At the LDA level, a two-dimensional crystal of GeSb2SeTe3 (biaxially strained in plane by +1%) shows a computed E_gap of 0.57 eV. According to r²SCAN, AlN (aluminum nitride) ((0001) plane strained biaxially by +2%) has a lattice strain perpendicular to the (0001) planes of -1.156 %. According to PET-OMAD-S+D3(BJ) (machine-learned potential), Cd2Mg2SeTe3 (No. 8) (uniaxial strain ε = -0.8% along [001]) has a strain energy of 0.193 meV/atom and a uniaxial stress (tension positive) of -0.251 GPa. In experiments on CSi (4H, P63mc) at ambient pressure, a = 3.08 Å (may contain about 1 at% Al, X-ray diffraction) and the density is 3.211 g/cm³. At the GGA-PBEsol level, 4H-CSi (12 GPa) shows a length of lattice vector a of 3.030 Å, a c lattice constant of 9.916 Å, a D_calc of 3.379 g/cm3, an avg. NN distance rNN of 1.855 Å, a min. Si–1NN distance of 1.854 Å and a longest Si bond length in the first coordination shell of 1.864 Å. According to GGA-PBE, InGaAs2 (indium gallium arsenide) (No. 156) ((11-20) plane strained biaxially by +1.5%) has a strain energy of 3.929 meV/atom and an average in-plane normal stress (+ tensile, − compressive) of 1.599 GPa. At the SevenNet-l3i5 (machine-learned potential) level, Zn2SnGeO6 (R3) shows a heat of formation of -1.50 eV per atom. According to GGA-PBE, MgCoO2 (magnesium cobalt oxide) (No. 31) (remark: not the ground state) has a D_calc of 3.966 g/cm3, an avg. NN distance rNN of 1.981 Å, a length of lattice vector a of 3.282 Å, a lattice parameter b of 5.664 Å, a c lattice constant of 5.191 Å and a mean Co-site bond distance (CN = 4) of 1.989 Å. At the PET-MAD-S 1.6+D3(BJ) (machine-learned potential) level, Ga2SeS (P-3m1) shows a heat of formation of -0.76 eV per atom.